Simulation summary

HSE06 hybrid DFT predicts that the (100) surface plane of zirconium manganese germanide ZrMnGe2 [P4/nmm, No. 129] (thickness t = 11.2 Å) has a density of states within about 0.2 eV of the Fermi level of 0.339 states/eV per atom and a largest spin moment on one atom of 4.145 μB. HSE12s gives a (110)-oriented film of Ru-Ni-Cu-Al compound RuNi2Cu2Al5 (approximately 8 Å thick, indexed in the unit cell of the ordered structure) a density of states within about 0.2 eV of the Fermi level of 0.287 states/eV per atom.